First-principles data

r²SCAN+rVV10 predicts that (0001)-oriented wurtzite Al0.67Sc0.33N between short-circuited titanium-terminated TiN(111) electrodes (8 cation planes thick, ordered alloy with zigzag chains of the rarer cation, rock-salt TiN strained to fit the film, abrupt single-domain model, with W in place of the metal of the electrode's first plane at its top interface, polarized toward the top interface, at the interface that the polarization points toward) (remark: not checked against measurements; the electrode is strained by up to 5.6%; an electrode reconstructed) has an areal density of Sc(film)–W(electrode) contacts of 25.3 per nm², a minimum d(Sc–W) across the interface (film Sc, electrode W) of 2.76 Å, an avg. contact length, film Sc to electrode W of 3.69 Å, an areal density of Al(film)–W(electrode) contacts of 21.7 per nm², a minimum d(Al–W) across the interface (film Al, electrode W) of 2.98 Å and an avg. contact length, film Al to electrode W of 3.03 Å.